Simulation summary

[r2SCAN] Mg substituting for Sc at the Σ11 (113)[1-10] symmetric tilt grain boundary in L12 Al3Sc, 1.81 solute atoms per nm²: minimum Mg-Al internuclear distance = 2.82 Å, minimum Mg-Sc internuclear distance = 2.87 Å, Bader charge on the magnesium solute = 1.49 e, change in grain boundary normal expansion with respect to the clean boundary = -0.04 Å